Computed values

4H-SiC(0001), with one OH on each top Si atom, bis(ethylcyclopentadienyl)ruthenium adsorbed, 0.98 nm² cell, gas at 10 Pa by transition-state theory on HSE06-D3(BJ)//r2SCAN+rVV10 (remark: not checked against measurements; on the hexagonally stacked one of this polytype's two terraces) → log10 θ_mol,eq (fractional, non-reactive) at 250 °C -6.4
clean (110) surface of tungsten, MoOCl4 adsorbed on a full inhibitor layer of butanethiol (bound by BuSH → C4H9* + S* + ½ H2; 2.7 per nm²), less one molecule per cell,, 1.48 nm² cell, gas at 10 Pa by transition-state theory on r2SCAN+rVV10 (remark: not checked against measurements; with estimated vibrations) → log10 θ_mol,eq (fractional, non-reactive) at 400 °C 0.0